First-principles data

La2Ge2Se (R-3m, #166) by PET-OMAD-S (machine-learned potential) → bulk elastic modulus 64 GPa
LaAg4Zn2 (I4/mmm) by PBEsol → bulk elastic modulus 94 GPa
Ta3Sn2PbSe6 (P-62m) by PET-MAD-S 1.6 (machine-learned potential) → bulk elastic modulus 56 GPa
BaHgS2 (R-3m) by PBEsol → bulk elastic modulus 28 GPa
rubidium thallium indium chloride RbTlIn2Cl4 (P2/m, #10) by PBEsol → bulk elastic modulus 22 GPa
silver cadmium indium oxide AgCd2InO4 (I-42m, #121) by SevenNet-0+D3(BJ) (machine-learned potential) → bulk elastic modulus 91 GPa
BeZnSi2Sb4 (I-4) by PBEsol → bulk elastic modulus 59 GPa
lithium zirconium sulfide Li4ZrS4 (I-42m, #121) by PET-OMAD-S+D3(BJ) (machine-learned potential) → bulk elastic modulus 31 GPa